transition-state theory on r2SCAN+rVV10 gives HfCl4 adsorbed on a full inhibitor layer of acetic acid (bound by AcOH + OH* → C2H3O2* + H2O; 3.4 per nm²) on amorphous SiO2 surface with an OH density of 4.1 nm⁻² (surface cell area 1.45 nm²) (remark: not checked against measurements; one patch of a glass that a learned potential made; the slab has a lower form; with estimated vibrations) an Arrhenius E_a for molecular desorption at 250 °C of 1.36 eV, a log₁₀ of the Arrhenius prefactor for desorption of the intact molecule, in s⁻¹, at 250 °C of 17.8, a log10 of the first-order rate constant for molecular desorption in s⁻¹ at 150 °C of 1.6, a log10 of the first-order rate constant for molecular desorption in s⁻¹ at 250 °C of 4.7 and a log10 of the first-order rate constant for molecular desorption in s⁻¹ at 350 °C of 6.8. rev-vdW-DF2//r2SCAN+rVV10 gives the reaction RuO4 → RuO3* + O* at a full inhibitor layer of N,N-dimethylaniline (bound by PhNMe2 → C8H10N* + ½ H2; 1.9 per nm²) on bare Ru(0001) surface (surface cell area 1.57 nm²) (remark: not checked against measurements; its electronic state is in doubt; other bonds change too; the inhibitors move aside, over an unknown barrier) a reaction energy to the adsorbed products, relative to the separated reactants of -3.41 eV.